* PbGeF6 (R-3): DFT (r2SCAN) (remark: the crystal is unstable) energy to give off F2 6.83 eV per molecule
* tetragonal NaAgF4 (I4/mcm), species: F2, floor: F2 1.2: r2SCANh energy to give off F2 2.49 eV per molecule, mass that the first step gives off as F2 9.2 %
* trigonal AlSnF7 (P3121): DFT (r2SCAN) (remark: the crystal is unstable) energy to give off F2 4.83 eV per molecule
* monoclinic LiAgF4 (C2/c): DFT (r2SCAN) energy to give off F2 2.03 eV per molecule, mass that the first step gives off as F2 10 %
* rhombohedral MgCrF6 (R-3): r2SCAN+U energy to give off F2 2.37 eV per molecule, mass that the first step gives off as F2 10 %